Calculated properties

HSE03 run on ordered AlSb0.75As0.25 [P21, #4] (remark: doubtful: it includes the strain energy of another functional's geometry) finished: energy of mixing from AlAs and AlSb in the Pa-3 structure = 18.76 meV/atom